Computed values

[ωB97M-V//ωB97X-D3(BJ)] ionizing collision of an electron with a free MoCl₃(NH₂) molecule producing MoCl₂(NH₂) + Cl⁺ + 2e (remark: not checked against measurements): 0 K thermochemical threshold energy = 16.30 eV
[r²SCAN-D4//ωB97X-D3(BJ)] dissociative electron capture by gaseous SiF₃(NiPr₂) to give SiF₂(NiPr₂)⁻ and atomic fluorine (remark: not checked against measurements): 0 K thermochemical threshold energy = 5.30 eV
[r²SCAN-D4//ωB97X-D3(BJ)] ionizing collision of an electron with a free SbO₂Cl molecule producing SbOCl + O⁺ + 2e (remark: not checked against measurements): 0 K thermochemical threshold energy = 16.03 eV
[B2GP-PLYP-D3(BJ)//ωB97X-D3(BJ)] gas-phase ion-pair formation e⁻ + Mg(OH)(OiPr) → Mg(OH)⁻ + OiPr⁺ (rearranged) + e⁻ (remark: not checked against measurements): 0 K thermochemical threshold energy = 8.67 eV
[r²SCAN-D4//ωB97X-D3(BJ)] polar dissociation of an isolated RhF₂(NH₂) molecule to RhF(NH₂)⁺ and F⁻ by electron impact (remark: not checked against measurements; a ground state's spin is unsure): 0 K thermochemical threshold energy = 9.39 eV
[B2GP-PLYP-D3(BJ)//ωB97X-D3(BJ)] fragmentation of gaseous WF₅(NCO) into WF₅ and NCO⁻ upon electron capture (remark: not checked against measurements): 0 K thermochemical threshold energy = 0.36 eV
[ωB97M-V//ωB97X-D3(BJ)] the gas-phase dissociative ionization e⁻ + Hf(NMe2)(OH)3 → Hf(OH)3 + NMe2⁺ + 2 e⁻ (remark: not checked against measurements; a ground state's spin is unsure; the ion is taken intact, though it has a lower isomer): 0 K thermochemical threshold energy = 12.79 eV
[CCSD(T)//ωB97X-D3(BJ)] gas-phase dissociative ionization e⁻ + Cu(NEtMe) → Cu⁺ + NEtMe + 2 e⁻ (remark: not checked against measurements): 0 K thermochemical threshold energy = 9.90 eV
[CCSD(T)//ωB97X-D3(BJ)] polar dissociation of an isolated CuCl(C₂H₄) molecule to Cu(C₂H₄)⁺ and Cl⁻ by electron impact (remark: not checked against measurements): 0 K thermochemical threshold energy = 7.60 eV
[r²SCAN-D4//ωB97X-D3(BJ)] gas-phase ion-pair formation e⁻ + InMeF(dmp) → InF(dmp)⁺ + CH3⁻ + e⁻, dmp: 3-dimethylaminopropyl (remark: not checked against measurements): 0 K thermochemical threshold energy = 8.63 eV
[B2GP-PLYP-D3(BJ)//ωB97X-D3(BJ)] gas-phase ion-pair formation e⁻ + Hf(NMe2)(OH)2 → Hf(NMe2)(OH)⁺ + OH⁻ + e⁻ (remark: not checked against measurements): 0 K thermochemical threshold energy = 9.77 eV
[B2GP-PLYP-D3(BJ)//ωB97X-D3(BJ)] gas-phase electron-impact dissociative ionization e + GaH₂(AsH₃) → GaH(AsH₃)⁺ + H + 2e (remark: not checked against measurements): 0 K thermochemical threshold energy = 9.11 eV
[ωB97M-V//ωB97X-D3(BJ)] gas-phase dissociative ionization e⁻ + SiH2(OSiMe3) → SiH(OSiMe3) + H⁺ + 2 e⁻ (remark: not checked against measurements): 0 K thermochemical threshold energy = 15.73 eV
[B2GP-PLYP-D3(BJ)//ωB97X-D3(BJ)] gas-phase ion-pair formation e⁻ + Zn(Me-amd) → Zn⁺ + Me-amd⁻ + e⁻, Me-amd: N,N'-dimethylacetamidinato (remark: not checked against measurements): 0 K thermochemical threshold energy = 8.82 eV
[r²SCAN-D4//ωB97X-D3(BJ)] the gas-phase dissociative electron attachment e⁻ + POBr3 → PBr3⁻ + O (remark: not checked against measurements): 0 K thermochemical threshold energy = 3.34 eV
[ωB97M-V//ωB97X-D3(BJ)] gas-phase dissociative ionization e⁻ + NbO(OMe)2 → Nb(OMe)2⁺ + O + 2 e⁻ (remark: not checked against measurements; unsure, as CCSD(T) disagrees): 0 K thermochemical threshold energy = 13.71 eV